Formula & Case & Functional & Remark & Equilibrium defect charge state across the full band gap of Si0.25Ge0.75 [e] \\
\hline
intact Si-Si bond near the interface of SiO2 atop strain-relaxed Si0.25Ge0.75(001) & 1.3 Å into the Si0.25Ge0.75 from interface 2, at a site bonded to 1 Ge + 2 O + 1 Si & TASK & one site in one model; shallow levels aren't counted & 0.00 \\